## Tl3CaCd2F9 [P-3m1, #164]
r²SCAN results
average net Bader charge per Tl atom: 0.88 e
average net Bader charge per Ca atom: 1.66 e
average net Bader charge per Cd atom: 1.49 e
average net Bader charge per F atom: -0.81 e

## ScAl3C3 [P63/mmc, #194]
r²SCAN results
rate of change of the band gap with pressure: -6.3 meV/GPa
calculated derivative of the band gap with respect to ln V: 1.11 eV
calculated logarithmic volume derivative of the minimum direct bandgap: 0.19 eV
B: 176 GPa

## Sc2MgPt3 [P4/mmm, #123]
r²SCAN results
width of the hyperbolic region: 0.00 eV
mean imaginary dielectric constant ε₂ due to interband transitions at wavelengths of 800 to 2500 nm: 18

## La6Sb3AsSe2 [C2/m]
r²SCAN+rVV10 results
remark: metallic, and in good metals electrons carry most of the heat
Pugh ratio (K/G): 1.76
compressional wave velocity: 4.27 km/s
shear sound velocity: 2.43 km/s
average sound velocity: 2.70 km/s
Debye temperature: 254 K
minimum lattice thermal conductivity κ_min: 0.51 W m⁻¹ K⁻¹